Simulation summary

Formula & System & Theory & Remark & Result \\
\hline
GaN & Ag on the Ga site, charge -2, atom: Ga with 4 N at 1.86 to 1.97 Å, 3.2 Å from the defect & r2SCAN & - & net Bader charge on Ga in the ground state 1.62 e; change in Ga Bader charge relative to the perfect crystal 0.01 e \\
GaAs & C–Sn complex (C$_{\mathrm{As}}$–Sn$_{\mathrm{Ga}}$), charge 0 & r2SCAN & - & average net Bader charge of 3 gallium atoms at a distance of 2.6 Å from the defect centre 0.81 e; average net Bader charge of 3 arsenic atoms at a distance of 3.3 Å from the defect centre -0.68 e; average net Bader charge of 5 arsenic atoms at a distance of 4.0 Å from the defect centre -0.68 e; average net Bader charge of 3 arsenic atoms at a distance of 4.8 Å from the defect centre -0.67 e; average net Bader charge of 3 gallium atoms at a distance of 5.3 Å from the defect centre 0.67 e; average net Bader charge of 2 gallium atoms at a distance of 5.6 Å from the defect centre 0.66 e \\
beta-Ga$_2$O$_3$ (010) (clean surface) & surface Ga atom (bonded to 3 O, and to Cl of the adsorbate; 0.2 Å below the adsorbate-free surface's top heavy atom) beside reacted HCl (split into Cl (on Ga) and H (on O)), coverage 0.73 per nm² & r2SCAN on r2SCAN+rVV10 geometries & the surface is metastable, as it has a lower form; other products may be lower & net Bader charge of the gallium atom in the ground state 1.80 e; QTAIM charge of Ga in the presence of the core hole, including the hole's charge 2.16 e \\